First-principles data

A15 Zr3Au, r2SCAN lattice parameters and atomic positions / r2SCAN + Boltzmann transport with a constant relaxation time (remark: this method missed its lab check on Hall coefficients for a constant mean free path; the mean Hall coefficient's sign depends on the scattering that is assumed) / ordinary Hall coefficient R0 in the weak-field limit at 295 K (negative for electron-like carriers) -1.20 ×10⁻¹⁰ m³/C